First-principles data

DFT (PBEsol) gives a (001)-oriented surface of orthorhombic BaSn$_{2}$O$_{3}$ (space group Imma, #74) (15.4-Å-thick slab) a VBM depth below vacuum of 4.2 eV.

HSE06 hybrid DFT gives a (010)-oriented surface of monoclinic YZrSe$_{3}$ (space group P2$_{1}$/m, #11) (3.8-Å-thick slab) a VBM depth below vacuum of 4.7 eV.

DFT (PBEsol) predicts that a (11$\bar{2}$0)-oriented surface of trigonal K$_{3}$Na$_{3}$Bi$_{2}$ (space group P3m1, #156) (14.1-Å-thick slab) has a VBM depth below vacuum of 2.7 eV.

HSE06 hybrid DFT predicts that a (100)-oriented surface of orthorhombic Ca$_{2}$CdBi$_{2}$ (space group Cmc2$_{1}$, #36) (7.1-Å-thick slab) has a VBM depth below vacuum of 4.1 eV.

HISS predicts that the (010) surface of Cd3Se2Te (space group Imm2) (13.2 Å film) has a VBM depth below vacuum of 6.1 eV.

rev-vdW-DF2 gives a 2D form of monoclinic W$_{2}$S$_{3}$Te (space group C2/m, #12) (number of layers: 1) (remark: doubtful) a VBM depth below vacuum of 6.0 eV.

DFT (PBEsol) gives a (11$\bar{2}$0)-oriented surface of trigonal AlBNP (space group P3m1, #156) (7.9-Å-thick slab) a VBM depth below vacuum of 5.2 eV.

HSE06 hybrid DFT predicts that a (100)-oriented surface of tetragonal KAg$_{2}$SbSe$_{4}$ (space group I$\bar{4}$2m, #121) (7.0-Å-thick slab) has a VBM depth below vacuum of 5.6 eV.

r2SCAN meta-GGA predicts that a (010)-oriented surface of monoclinic LuBiO$_{4}$ (space group C2/c, #15) (5.5-Å-thick slab) has a VBM depth below vacuum of 7.2 eV.

DFT (PBEsol) predicts that the (110) surface of M-type GdTaO4 (space group C2/c) (9.6 Å film) has a VBM depth below vacuum of 5.3 eV.

DFT (PBEsol) gives a (110)-oriented surface of cubic CdPo (space group F$\bar{4}$3m, #216) (14.2-Å-thick slab) a VBM depth below vacuum of 4.8 eV.

HSEsol gives a 2D form of Mo$_{4}$S$_{5}$Se$_{2}$Te (remark: doubtful: the step to a band edge, which was taken from another method's bands, may not hold here) a VBM depth below vacuum of 5.8 eV.

r2SCAN meta-GGA predicts that a 2D form of monoclinic W$_{3}$Mo$_{2}$S$_{7}$Se$_{3}$ (space group Cm, #8) (number of layers: 1) (remark: doubtful) has a VBM depth below vacuum of 5.6 eV.

DFT (PBEsol) predicts that the (100) surface of ZrSnO4 (space group I-4m2) (4.0 Å film) has a VBM depth below vacuum of 7.8 eV.

r2SCAN meta-GGA gives the (10-11) surface of CsNa2Bi (space group P-3m1) (8.9 Å film) a VBM depth below vacuum of 2.7 eV.

HSE06 hybrid DFT predicts that the (100) surface of InGa3N4 (space group I-42m) (4.6 Å film) has a VBM depth below vacuum of 5.2 eV.